First-principles data

According to MACE-MPA-0 (machine-learned potential), MgCdZn$_{2}$S$_{4}$ (P3m1) (m/n superlattice, m = 2, n = 2) has a formation energy of -0.90 eV/atom.

At the DFT (PBEsol) level, Au$_{2}$Cu$_{2}$In$_{3}$Sn (Pmm2) (remark: doubtful: it includes the strain energy of another functional's geometry) shows a formation energy of -0.09 eV/atom.

According to DFT (PBEsol), Li$_{2}$ZnO$_{2}$ (P-3m1) has a formation energy of -1.70 eV/atom.

At the DFT (PBEsol) level, TiRuPtCu (Pmmm) shows a formation energy of -0.49 eV/atom.

At the DFT (PBE) level, IrPtCo$_{2}$Si$_{4}$ (Pm) (m/n superlattice, m = 1, n = 1) shows a formation energy of -0.62 eV/atom.

At the DFT (PBEsol) level, ZrSnSe$_{2}$S$_{2}$ (Cmm2) (m/n superlattice, m = 4, n = 4) shows a formation energy of -0.78 eV/atom.

According to SCAN, Zn$_{4}$S$_{2}$SeTe (Pm) (remark: doubtful: it includes the strain energy of another functional's geometry) has a formation energy of -0.76 eV/atom.

According to PBE+D3, Li2ClBr (Pmc21) (remark: doubtful: it includes the strain energy of another functional's geometry) has a formation energy of -2.15 eV/atom.

According to DFT (PBEsol), ordered MnSb$_{0.5}$As$_{0.5}$ (P-6m2) (m/n superlattice, m = 1, n = 1) has a formation energy of -0.09 eV/atom.

At the DFT (PBE) level, V$_{6}$NiSi (Pm-3) (m/n superlattice, m = 1, n = 1) (remark: doubtful: it includes the strain energy of another functional's geometry) shows a formation energy of -0.28 eV/atom.

According to DFT (PBE), Al2SbAs (P-4m2) (4 + 4 superlattice) has a formation energy of -0.30 eV/atom.

At the DFT (PBE) level, FeCo$_{2}$Ni (P4/mmm) (remark: doubtful: it includes the strain energy of another functional's geometry) shows a formation energy of -0.01 eV/atom.

At the rSCAN level, ordered NbAs$_{0.5}$P$_{0.5}$ (Imm2) shows a formation energy of -0.97 eV/atom.

At the DFT (PBEsol) level, ordered NbAs$_{0.25}$P$_{0.75}$ (Cm) (remark: doubtful: it includes the strain energy of another functional's geometry) shows a formation energy of -1.01 eV/atom.

According to PET-OMAD-S+D3(BJ) (machine-learned potential), ordered KCl$_{0.5}$I$_{0.5}$ (C2/m) has a formation energy of -1.92 eV/atom.

At the PET-OMat-S (machine-learned potential) level, Cd$_{2}$ZnHgS$_{2}$Se$_{2}$ (Pm) (m/n superlattice, m = 2, n = 2) shows a formation energy of -0.51 eV/atom.

At the optB88-vdW level, a two-dimensional crystal of TaS$_{2}$ shows a formation energy of -1.23 eV/atom.

According to RPBE, HfNbCN (R3m) (remark: doubtful: it includes the strain energy of another functional's geometry) has a formation energy of -1.04 eV/atom.

At the DFT (PBEsol) level, TaTiRu$_{2}$Rh$_{2}$Co$_{2}$ (Pmmm) (m/n superlattice, m = 2, n = 2) shows a formation energy of -0.35 eV/atom.

According to r2SCAN meta-GGA, Ta2Mo (Fmmm) (remark: doubtful: it includes the strain energy of another functional's geometry) has a formation energy of -0.07 eV/atom.

According to DFT (PBEsol), V$_{2}$TaTiC$_{4}$ (P2/m) (m/n superlattice, m = 1, n = 1) (remark: doubtful: it includes the strain energy of another functional's geometry) has a formation energy of -0.71 eV/atom.

According to DFT (PBEsol), Si$_{3}$GeSn$_{2}$ (I-4m2) has a formation energy of 0.13 eV/atom.

Measurements on VO2 (P42/mnm) find a formation enthalpy of -713 kJ/mol (tetragonal). According to DFT (PBEsol), rutile VO$_{2}$ (P4$_{2}$/mnm) has a formation energy of -2.37 eV/atom.

According to SevenNet-l3i5 (machine-learned potential), Zn4Se2TeS (Pm) (2 + 2 superlattice) has a formation energy of -0.64 eV/atom.